Within GGA-PBE, HfTaAlC in P-3m1 (P-3m1 order with 17% unlike pairs) (remark: doubtful) is found to have an energy relative to the P-3m1 order with 0% unlike pairs of -15.78 meV/atom.
trigonal HfVAlC in P-3m1 (ordering with P-3m1 symmetry, 25% of pairs unlike) was studied in vdW-DF-cx (remark: doubtful: it includes the strain energy of another functional's geometry), where its energy relative to the P-3m1 order with 0% unlike pairs equals 7.626 meV/atom.